Simulation summary

CaAuP [P63/mmc] / DFT-r2SCAN / average C_abs/V of a small sphere in water (λ = 400–700 nm): 11.8 μm² per μm³
MAX-phase chromium aluminium carbide, wavelength: 633, thickness: 10 / DFT-PBEsol / average C_abs/V of a small sphere in water (λ = 400–700 nm): 9.9 μm² per μm³ / average C_abs/V of a small sphere in water (λ = 700–1350 nm): 7.0 μm² per μm³ / mean interband contribution to Im ε between 800 and 2500 nm: 24.5
B2 CoGa [Pm-3m] / DFT-r2SCAN / average C_abs/V of a small sphere in water (λ = 400–700 nm): 18.7 μm² per μm³
lithium nickel dioxide (LiNiO2) [C2/m] / DFT-r2SCAN / average C_abs/V of a small sphere in water (λ = 400–700 nm): 9.6 μm² per μm³